Calculated properties

Crystal & Case & Method & Remark & Isotropic part of the ⁸⁹Y hyperfine tensor [MHz] & Y-89 axial HFCC b (A∥ = a$_{iso}$ + 2b) [MHz] \\
\hline
cubic yttria & ($\mathrm{v_{Y}}$ + $\mathrm{N_{O}}$) complex, charge +1, spin 1/2, on the Y site with 6 O at a mean 2.28 Å, about C1 symmetry, nucleus: Y with 6 O at 2.22 to 2.43 Å, 3.62 Å from the atom with the most spin & PBEsol on HSE06 geometries & the isotropic part lacks core polarization & 1.27 & -0.10 \\
baddeleyite-type hafnia & ($\mathrm{H_{i}}$ + $\mathrm{Y_{Hf}}$) complex, charge -1, spin 1/2, about C1 symmetry, nucleus: Y with 7 O at 2.15 to 2.35 Å and 1 H at 2.73 Å, part of the defect, 4.23 Å from the atom with the most spin & HSE06 hybrid DFT & hardly checked against measurements for such a metal; this charge is never the stable one; the isotropic part lacks core polarization & 0.00 & -0.03 \\